Computed values

Calculations on Bi3 O6 Sc1 [R-3] (gap: G0W0) with the Bethe-Salpeter equation (on r²SCAN's bands) yield a BSE binding energy of the lowest singlet exciton of 0.368 eV, a first bright exciton energy above S1 of 0.000 meV, an energy of the first non-dark singlet exciton relative to the lowest singlet of 0.000 meV, a total oscillator strength of the lowest bright exciton of 1.24 per nm³, an oscillator strength of the first bright exciton along its strongest polarization direction of 1.9 per nm³ and a ΔEST of 106.4 meV.

With the Bethe-Salpeter equation (on r²SCAN's bands), we obtain for tetragonal BaMoO4 (gap: HSE06) a BSE binding energy of the lowest singlet exciton of 2.175 eV, a first bright exciton energy above S1 of 361 meV, an energy of the first non-dark singlet exciton relative to the lowest singlet of 165 meV, a total oscillator strength of the lowest bright exciton of 0.35 per nm³, an oscillator strength of the first bright exciton along its strongest polarization direction of 1.0 per nm³ and a ΔEST of 326.2 meV.

Calculations on Al4 O15 Sr6 Y2 [P2/c] (gap: G0W0) with the Bethe-Salpeter equation (on r²SCAN's bands) yield a BSE binding energy of the lowest singlet exciton of 0.612 eV, a first bright exciton energy above S1 of 26 meV and an energy of the first non-dark singlet exciton relative to the lowest singlet of 26 meV.

Calculations on Ca1 Li2 O4 Si1 [I-42m] with the Bethe-Salpeter equation (on r²SCAN's bands) yield a BSE binding energy of the lowest singlet exciton of 1.155 eV, a first bright exciton energy above S1 of 124 meV, an energy of the first non-dark singlet exciton relative to the lowest singlet of 124 meV, a total oscillator strength of the lowest bright exciton of 1.06 per nm³, an oscillator strength of the first bright exciton along its strongest polarization direction of 1.6 per nm³ and a ΔEST of 267.1 meV.